First-principles data

At the DFT (r2SCAN) level, In₂AuLi₈ in R3̄m shows an occupation n_5d per Au atom of 9.9, a band center ε_5d − EF of occupied Au states of -4.39 eV, an occupation n_5s per In atom of 1.4, a band center ε_5s − EF of occupied In states of -5.40 eV, an occupation n_5p per In atom of 3.1 and a band center ε_5p − EF of occupied In states of -1.51 eV.

According to hybrid DFT (HSE06), W₂ZnO₆ in Cc has a calculated direct band gap of 0.69 eV.

At the DFT (r2SCAN) level, AlNiS₂ in I2₁2₁2₁ shows a net magnetization of 0.2 μB per atom.

According to DFT (r2SCAN), Zn₄FeHf₅ in P4/mmm has a mean atoms-in-molecules (AIM) charge on Hf of 1.13 e, a mean atoms-in-molecules (AIM) charge on Fe of -1.34 e and a mean atoms-in-molecules (AIM) charge on Zn of -1.08 e.

According to DFT (r2SCAN), Sn₂Ru₂CaB in P4/mmm has a wavelength of the dip in reflectivity of 540 nm and a R at the reflectance dip of 39 %.

According to r²SCAN+rVV10, Cs₂GeH₄ in P2₁/m has a principal EFG component Vzz at the Ge site of -14.6 ×10²¹ V/m², a Ge-site field-gradient asymmetry parameter of 0.30, a magnitude of e²qQ/h at the Ge site of 69.0 MHz and a highest-frequency Ge NQR line of 11.4 MHz.

According to DFT (r2SCAN), PdAs₄ in P2₁/c has a stiffness matrix element C44 of 41.0 GPa, a stiffness matrix element C55 of 43.3 GPa, a stiffness matrix element C66 of 30.3 GPa, a stiffness matrix element C15 of -8.0 GPa, a stiffness matrix element C25 of 1.8 GPa and a stiffness matrix element C35 of -14.0 GPa.

According to DFT (r2SCAN), VTa₂Si₆ in C222 has a distance between nearest silicon atoms of 2.49 Å, a minimum V–Si interatomic distance of 2.51 Å and a minimum Ta–Si interatomic distance of 2.59 Å.

At the DFT (r2SCAN) level, AgAl3 in P2/c shows a mean Ag Bader volume of 20.8 Å3 and a mean Al Bader volume of 14.9 Å3.

According to DFT (r2SCAN), Tl₂Cu₃Se₆O₁₈ in P1̄ has an effective mass of holes at 29° to the a-axis of 8.6 m_0 and a mh at 40° to the (001) plane normal of 40 m_0.

According to DFT (r2SCAN), Zn₄AgPd₃ in Pmmm has a density of electronic states at εF of 0.29 per eV per atom.

At the r²SCAN+rVV10 level, EuCsAt₃ in Cmcm shows an enthalpy of formation of -1.6 eV/atom.